DFT results

With HSE, we obtain for an As vacancy in the interfacial region of pseudomorphic In$_{0.5}$Al$_{0.5}$As on In$_{0.5}$Ga$_{0.5}$As(001) (2.2 Å into the In0.5Al0.5As from interface 1, at a site bonded to 2 Al + 2 In) (remark: one site in one model; one charge is only metastable; includes a wider rearrangement of the stack; this method missed its lab check; includes rebonding) a vertical level above valence band of In0.5Ga0.5As (charge -2 to -1) of 0.74 eV, a relaxation energy after the vertical transition (charge -2 to -1) of 0.55 eV and a mass-weighted displacement ΔQ between the charge states (-1/-2) of 13.2 amu^½ Å.